| compound | symmetry | case | theory | work function [eV] |
|---|---|---|---|---|
| (001) Ta₂Mn surface | No. 139 | slab thickness = 14.5 Å | HSE03 | 4.37 |
| (001) Bi₅Se₈ surface | No. 216 | slab thickness = 17.9 Å | r²SCAN | 5.38 |